At the RPBE//r2SCAN+rVV10 level, the reaction Hf(THF)* + 4 F* → Hf vacancy + HfF4(THF)(g) at a top Hf atom (originally bonded to 6 F) on HfF4(100) surface (simulation cell with a 1.52 nm² cross-section parallel to the surface) (remark: not checked against measurements) shows a desorption energy of the etch product of 0.63 eV.
According to LAK ΔSCF on r2SCAN geometries, an O atom (neighbours Ga at 1.83 Å (which has 4 O), In at 2.08 Å (5 O), In at 2.08 Å (4 O); 2.09 Å from the defect) at an O vacancy holding one H (charge +1; as H on metal; the missing O was bonded to 4 In; nearest metals In at 2.1 Å, In at 2.2 Å, In at 2.3 Å, Ga at 3.3 Å and In at 3.6 Å) in amorphous In-Ga oxide (In:Ga = 1:2) (remark: not checked against measurements; a learned potential made the glass; without the cell's charged background, about 0.2 eV higher per unit of positive charge) has a core-level O 1s binding-energy shift (relative to its element's mean in the defect-free film) of -0.09 eV.
According to PBE0-D3(BJ)//ωB97X-D3(BJ), the gas-phase dissociative ionization e⁻ + MgCp(SH) → Mg(SH)⁺ + Cp + 2 e⁻ (remark: not checked against measurements) has a thermochemical threshold energy at 0 K of 10.82 eV.
At the HSE level, wurtzite Al0.83Sc0.17N with 50% Ga on the cation sublattice (fully relaxed, single Ga24Al16Sc8N48 SQS, single domain) (remark: not checked against measurements) shows a piezoelectric constant e33 of 1.41 C/m², a piezoelectric constant e31 of -0.55 C/m², a piezoelectric constant e15 of -0.29 C/m² and a piezoelectric constant e31,f of a clamped film of -1.08 C/m².